[r2SCAN meta-GGA] Li4Tl3Sn (space group I4/mmm): average volume of lithium atoms by Bader partitioning = 3.9 Å3, average volume of thallium atoms by Bader partitioning = 36.5 Å3, average volume of tin atoms by Bader partitioning = 40.1 Å3
[r2SCAN meta-GGA] tetragonal Ho4Co3Ga16 (space group P4/mmm): average volume of holmium atoms by Bader partitioning = 15.7 Å3, average volume of cobalt atoms by Bader partitioning = 14.2 Å3, average volume of gallium atoms by Bader partitioning = 17.7 Å3
[r2SCAN meta-GGA] orthorhombic LaZn5Al7 (space group Imm2): average volume of lanthanum atoms by Bader partitioning = 22.3 Å3, average volume of zinc atoms by Bader partitioning = 17.3 Å3, average volume of aluminum atoms by Bader partitioning = 15.7 Å3
[r2SCAN+rVV10] C16H13BrN2O2 (space group P-1): average volume of carbon atoms by Bader partitioning = 9.5 Å3, average volume of hydrogen atoms by Bader partitioning = 6.4 Å3, average volume of oxygen atoms by Bader partitioning = 19.2 Å3, average volume of nitrogen atoms by Bader partitioning = 13.6 Å3, average volume of bromine atoms by Bader partitioning = 36.2 Å3